Simulation summary

formula & system & theory & remark & log10(net TOF / s⁻¹) at 150 °C, without competing reactions & log10(net TOF / s⁻¹) at 250 °C, without competing reactions & log10(net TOF / s⁻¹) at 350 °C, without competing reactions & log10(net TOF / s⁻¹) at 450 °C, without competing reactions \\
\hline
hydroxylated w-ZnO(0001) with 5.6 bridging OH nm⁻² & reaction O-H* + RuCp2 → O-Ru(C5H5)* + CpH (RuCp2 = bis(cyclopentadienyl)ruthenium), 1.08 nm² surface unit cell, gas-phase pressure of 10 Pa & transition-state theory on HSE06-D3(BJ)//r²SCAN+rVV10 & r2SCAN+rVV10 missed its lab check on sticking probabilities; the polar slab has an unscreened field & -14.5 & -11.8 & -10.0 & -8.7 \\